| Formula | System | Method | Remark | Valence band maximum below the vacuum level [eV] |
|---|---|---|---|---|
| InGe2SbS5 | freestanding sheet | r²SCAN | doubtful | 5.43 |
| InSe | sheet | PBE+D4 | - | 5.95 |
| ordered WSe1.5S0.5 | freestanding sheet, biaxial in-plane strain ε = +4.8% | PBEsol | doubtful | 5.06 |
| ordered W0.5Mo0.5Se2 | freestanding sheet | PBEsol | - | 5.26 |